{"compound": "Sc2PS", "space_group": "#123", "method": "DFT (LDA)", "calculated VBM–CBM gap [eV]": 0.00}
{"compound": "PtPbSbO6", "space_group": "#149", "method": "MACE-MPA-0 (machine-learned potential)", "remark": "without LO-TO splitting", "highest-frequency Γ mode without LO–TO splitting [cm⁻¹]": 584}